Computed values

formula, functional, remark, result, measured
ZrB₂(0001) [P6/mmm] on top of AlAsO₄(0001) [P3₁21], r2SCAN+rVV10, -, shortest distance across 2.03 Å, -
HfO₂(111) [P2₁/c] contacted by Al(100) [Fm3̄m], r2SCAN+rVV10 with HSE06 band edges, this method failed a lab check: a barrier's change between two metals on one substrate, electron barrier 1.15 eV; hole barrier 4.51 eV, Al on HfO2: Schottky barrier for electrons 1.28 eV (film)
Cd on Si(001), r2SCAN meta-GGA, -, interface energy 0.853 J/m², -
film of Ru on Si(111), r2SCAN with HSE06 band edges, -, electron barrier 0.597 eV; hole barrier 0.522 eV, Ru on Si: Schottky barrier for electrons 0.79 eV (n-type Si)